DFT results

HISS gives an unsaturated bond on three-coordinate Si (nearest neighbors Ge, O and Si) near the boundary between SiO₂ and the (001) face of Si₀.₅Ge₀.₅ strained to the lattice parameter of Si (0.7 Å into the Si0.5Ge0.5 from interface 2, total charge +1, reaction: among the atoms of Si-H + H in a bond of the channel, a step that breaks Si-H and Si-H and forms Si-Si and H-H) (remark: one path at one site in one model; the H2 is bound to the site; the same calculation in HSE06 missed its lab check) an E_initial w.r.t. isolated dangling bond (q = 0) + H₂(g) + hole at the Si₀.₅Ge₀.₅ VB edge of -0.17 eV and a relative energy of the final state (zero = isolated neutral dangling bond + H₂ gas + hole at EV of Si₀.₅Ge₀.₅) of 0.30 eV.